r2SCAN+rVV10 predicts that C11H11N3O [P21, #4] has an electron density-of-states effective mass of 9.7 m₀, a N_c at 300 K of 7.6e+20 cm^-3, an energy separation between the two lowest conduction bands of 0.00 eV, an effective hole mass of 21 m₀, a hole DOS effective mass of 13 m₀ and a hole effective density of states (Nv) at 300 K of 1.2e+21 cm^-3.

r2SCAN+rVV10 gives PuMnKS3 [Cmcm, #63] an electron density-of-states effective mass of 12 m₀, a N_c at 300 K of 1e+21 cm^-3, an energy offset of the next same-spin conduction band of 0.00 eV, an effective hole mass of 9.5 m₀, a hole DOS effective mass of 9.5 m₀ and a hole effective density of states (Nv) at 300 K of 7.3e+20 cm^-3.

r2SCAN+rVV10 gives C12H13NO3 [P21, #4] an electron density-of-states effective mass of 10 m₀, a N_c at 300 K of 8.1e+20 cm^-3, an energy separation between the two lowest conduction bands of 0.32 eV, an effective hole mass of 15 m₀, a hole DOS effective mass of 13 m₀ and a hole effective density of states (Nv) at 300 K of 1.2e+21 cm^-3.

r2SCAN+rVV10 predicts that ZnBi2Se4 [C2/m, #12] has an electron density-of-states effective mass of 0.45 m₀, a N_c at 300 K of 7.6e+18 cm^-3, an energy separation between the two lowest conduction bands of 0.06 eV, an effective hole mass of 0.82 m₀, a hole DOS effective mass of 1.6 m₀ and a hole effective density of states (Nv) at 300 K of 5.3e+19 cm^-3.